Calculated properties

| crystal | space group | system | functional | remark | result |
|---|---|---|---|---|---|
| bare Si(001)-(2×1) surface, biaxial strain −3.0% | - | reaction In (adatom) + Si (top layer) → In (top layer) + Si (adatom) (an adatom's exchange into the top layer), 2.22 nm² simulation cell | RPBE//r2SCAN+rVV10 | not checked against measurements | activation barrier (largest rise from a minimum to a saddle) 1.56 eV; reverse barrier (largest rise from a minimum to a saddle) 0.46 eV |
| F_O-doped rutile-type GeO2 (P42/mnm) at 3.12% O-site occupancy (2.2×10^21 cm^-3) | - | neutral dopants in a periodic supercell, undoped r2SCAN lattice parameters, without SOC | LAK on r2SCAN geometries | not checked against measurements | number of free electrons per dopant 1 |
| clean (111) surface of rhodium | - | C atom (in C4H10NSi; bonded to 2 H, N and C; one of 2 alike) of reacted SiH3(NEt2) (split into C4H10NSi (on Rh) and 3 × H (on Rh)), at a coverage of 1.01/nm² | r2SCAN ΔSCF on r2SCAN+rVV10 geometries | its lab check passed, but had no case like this; other products may be lower; the hole is probably overscreened in this small cell | core-level C 1s binding energy (from the Fermi level, calibrated to one measured line) 285.64 eV |
| amorphous In-Ga-Zn oxide (In:Ga:Zn = 3:2:1) | - | In atom (bonded to 6 O; 3.13 Å from the defect) at an O vacancy holding two H (charge 0; as two H on metals; the missing O was bonded to 1 In and 2 Ga; nearest metals Ga at 2.1 Å, In at 2.1 Å, Ga at 2.4 Å, Ga at 3.2 Å and In at 3.7 Å) | r²SCAN | not checked against measurements; a learned potential made the glass; with the core hole its sign may differ | initial-state In 1s binding-energy shift (relative to its element's mean in the defect-free film) -0.01 eV; initial-state In 1s binding-energy shift (relative to the same atom without the defect) 0.09 eV |
| gas-phase dissociative ionization e⁻ + Hf(vinyl)(NMe2)3 → Hf(vinyl)(NMe2)2 + NMe2⁺ (rearranged) + 2 e⁻ | - | - | r2SCAN-D4//ωB97X-D3(BJ) | not checked against measurements | thermochemical threshold energy at 0 K 9.88 eV |
| zinc-blende GaAs | F-43m | Ta on Ga's site, charge 0, spin 1, about Td symmetry, nucleus: As with 3 Ga at 2.46 Å and 1 Ta at 2.52 Å, 2.52 Å from the atom with the most spin, mean of 4 alike | DD-PBE0 on HSE06 geometries | - | quadrupole coupling eQVzz/h of ⁷⁵As -87.3 MHz; net spin on the atom (in its Voronoi cell) 0.032 electrons |
| reaction Hf(NH3)Cp2Cl2* → Hf(NH3)Cp2Cl* + Cl* on Hf/N-terminated HfN(100) | - | - | RPBE//rev-vdW-DF2 | no saddle, as the path falls straight to the products; the top lies below the separated reactants or products | energy of the proposed path's top above the adsorbed reactant -0.07 eV |
| the reaction (CH3)2NNH2* → CH3N(CH2)NH2* + H* on Mo(110) precovered with 1.7 C6H6 per nm² | - | 1.75 nm² cell | optB88-vdW//rev-vdW-DF2 | the same calculation in rev-vdW-DF2 missed its lab check on clean surfaces' barriers | activation barrier from the adsorbed reactant 0.46 eV |
| In-Ga-Zn oxide (amorphous, 2:1:3 metal atomic ratio) | - | In atom (bonded to 5 O at 2.05 to 2.20 Å), melt-quench model no. 5, without defects | LAK on r2SCAN geometries | such values missed their lab check, which had only other elements; a learned potential made the glass | quadrupole coupling C_Q of ¹¹⁵In 159 MHz |
| W at the Σ3 (111)[1-10] symmetric tilt grain boundary (coherent twin) in fcc Ir | - | substituting for Ir, 5.21 solute atoms per nm² | PBEsol with spin–orbit coupling + Landauer transport | the same calculation in r2SCAN missed its lab check on pure metals' clean boundaries; may not be converged | specific resistance added to the clean boundary's 0.315 fΩ m²; specific resistance 0.452 fΩ m²; mean electron reflection probability 45.1 %; Landauer conductance per area 0.9973 ×10¹⁵ S/m² |
| gas-phase reaction TiBr4 + CH3SH → Ti(CH3S)Br3 + HBr | - | - | transition-state theory with Eckart tunneling on CCSD(T)//ωB97X-D3(BJ) | the same calculation in ωB97M-V missed its lab check on rates; its basis overbinds saddles with such heavy atoms, so the barrier is probably too low | log10 of the rate constant in cm³ molecule⁻¹ s⁻¹ (100 °C, high-pressure limit) -25.2; log10 of the rate constant in cm³ molecule⁻¹ s⁻¹ (200 °C, high-pressure limit) -22.8; log10 of the rate constant in cm³ molecule⁻¹ s⁻¹ (300 °C, high-pressure limit) -21.2; log10 of the rate constant in cm³ molecule⁻¹ s⁻¹ (400 °C, high-pressure limit) -20.0 |
| ZnO | - | Ag substituting for Zn neighboring the Zn vacancy (AgZn–VZn), M_tot = 1 μ_B at q = 0, M_tot = 0 μ_B at q = -1 | DD-r2SCAN | a lower electronic state was found; from an extrapolated curve; such barriers missed their lab check, and real ones can be far lower | classical capture barrier from the configuration-coordinate curves (hole capture at charge -1) 0.08 eV |
| hydroxylated alpha-Al2O3 (0001) carrying 15.3 × 10¹⁴ bridging OH/cm² | - | band of the O-H stretch of weakly hydrogen-bonded OH bonded to two Al (the 2nd highest in wavenumber of 3 such; 2 modes per cell) at the reacting site after the step Ru(dmbd)(CO)3 → Ru(dmbd)(CO)2* + CO (dmbd = 2,3-dimethylbutadiene), slab model with a cell area of 1.4 nm² | r2SCAN+rVV10 | such values missed their lab check in r2SCAN+rVV10; the product may have lower forms; rough for a hydrogen-bonded group | anharmonic wavenumber (Morse estimate) 3610 cm-1 |
| amorphous HfO2 film on a monolayer of WS2 | - | interstitial H (charge +1; 0.5 Å into the amorphous HfO2 from the interface; nearest its centre are H at 0.0 Å, O at 1.0 Å and O at 2.3 Å) in a stack | PBEsol on HSE06+D3(BJ) geometries | atoms' shifts narrowly missed their lab check; one small model of the interface | initial-state O 1s binding-energy shift caused by the defect (one atom 1.0 Å from the defect's centre) 1.41 eV; initial-state O 1s binding-energy shift caused by the defect (one atom 2.3 Å from the defect's centre) 0.35 eV; initial-state S 2p binding-energy shift caused by the defect (one atom 2.4 Å from the defect's centre) 0.20 eV; initial-state Hf 4f binding-energy shift caused by the defect (one atom 2.8 Å from the defect's centre) -0.02 eV; initial-state Hf 4f binding-energy shift caused by the defect (one atom 2.9 Å from the defect's centre) 0.58 eV; initial-state S 2p binding-energy shift caused by the defect (one atom 2.9 Å from the defect's centre) 0.06 eV |
| bare NiAl(110) | - | ordered monolayer of the carboxylic acid C12H25NO2 (R-COOH → RCOO* + ½ H2, R = 11-aminoundecyl) | rev-vdW-DF2 | this kind of calculation missed its lab check | packing density with the lowest energy per molecule (out of 3.46 and 4.33) 4.33 molecules/nm² |
| HCOOH* dissociation to COOH* + H* at the (111) surface of platinum | - | - | harmonic transition-state theory on optB88-vdW//rev-vdW-DF2 | the same calculation in rev-vdW-DF2 missed its lab check on barriers | log10 of the forward rate constant in s⁻¹ (200 °C) 6.2; log10 of the forward rate constant in s⁻¹ (300 °C) 7.4; log10 of the forward rate constant in s⁻¹ (400 °C) 8.2; log10 of the backward rate constant in s⁻¹ (300 °C, per site at unit coverages) 4.0; log10 of the reaction probability per collision from the gas (300 °C) -3.6 |